Computed values

r2SCAN predicts that monoclinic FeO₅S in C2/c has a volume of 11.6 A^3/atom. r2SCAN+rVV10 gives orthorhombic Y₃O₄Br in Cmcm a D_calc of 4.98 g cm⁻³, an energy above the convex hull of competing phases of 3 meV/atom and an atomization energy per atom of 6.91 eV per atom. r2SCAN predicts that Y2HgTe4 in Pm has a net magnetization of 0.00 μB per atom. PBE gives trigonal ZrBr in P-3m1 a ΔHf of -0.95 eV per atom. r2SCAN gives monoclinic Pt₃Cd₂O₈ in C2/m a net magnetization of 0.00 μB per atom. r2SCAN predicts that tetragonal ReRbF₅ in P4/mmm has a ΔHf of -2.56 eV per atom. r2SCAN+rVV10 gives cubic AgLi₃Te₂ in Pn-3m a volume of 23.3 A^3/atom. r2SCAN predicts that hexagonal In₂La in P6/mmm has a D_calc of 7.21 g cm⁻³, an energy above the convex hull of competing phases of 16 meV/atom, an atomization energy per atom of 3.56 eV per atom and a density of states at the Fermi level of 0.55 per eV per atom.